DFT results

* ordered In0.5Al0.5Sb (space group P-4m2), neutral vacancy on the In sublattice (V_In), In-rich: r2SCAN+rVV10 formation energy E_f 2.81 eV
* B13C3N12 (space group P-6), neutral N vacancy, N-rich: r2SCAN formation energy E_f 5.11 eV
* NaSr7Zn8O16 (space group Cm), neutral O vacancy, O-rich: r2SCAN formation energy E_f 0.83 eV
* CuAl (space group Pm-3m), neutral vacancy on the Cu sublattice (V_Cu), Cu-rich: r2SCAN formation energy E_f 0.13 eV
* Ti3Fe3AlSb3 (space group Imm2), neutral Fe vacancy, Fe-rich: r2SCAN formation energy E_f 0.85 eV
* Ca3WO6 (space group R3), neutral vacancy on the O sublattice (V_O), O-rich: r2SCAN formation energy E_f 6.17 eV
* FeInTeO6 (space group P321), neutral vacancy on the O sublattice (V_O), O-rich: r2SCAN+rVV10 formation energy E_f 3.18 eV
* Ni4Sn3Sb9 (space group Cm), neutral Ni vacancy, Ni-rich: r2SCAN formation energy E_f 1.71 eV
* Hf3Cu2Ag (space group P4/nmm), neutral vacancy on the Cu sublattice (V_Cu), Cu-rich: r2SCAN formation energy E_f 1.29 eV
* Mn5Sc3Ti4O16 (space group P2), neutral vacancy on the O sublattice (V_O), O-rich: r2SCAN formation energy E_f 5.74 eV
* Al10C3N6 (space group R3m), neutral vacancy on the N sublattice (V_N), N-rich: r2SCAN formation energy E_f 4.91 eV
* Ba8CoFe3S16 (space group Pm), neutral vacancy on the S sublattice (V_S), S-rich: r2SCAN+rVV10 formation energy E_f 0.35 eV